Simulation summary

With r2SCAN+rVV10, we obtain for monoclinic (P21/c) ZrO2 with Al on 6.25% of the cation sites and compensating vacancies on 1.56% of the O sites, with the dopants filling adjacent cation planes in turn, normal to the polar phase's c axis (stress-free, Zr30Al2O63 cell) a mean Born effective charge on Al atoms of 3.29 e, a mean Born effective charge on Zr atoms of 5.24 e and a mean Born effective charge on O atoms of -2.60 e. Calculations on polar orthorhombic (Pca21) HfO2 with Al on 6.25% of the cation sites and H on 3.12% of the anion sites (stress-free, one quasi-random Hf30Al2O62H2 cell) with r2SCAN+rVV10 yield a mean Born effective charge on Al atoms of 3.41 e, a mean Born effective charge on Hf atoms of 5.15 e, a mean Born effective charge on O atoms of -2.57 e and a mean Born effective charge on H atoms of -0.87 e.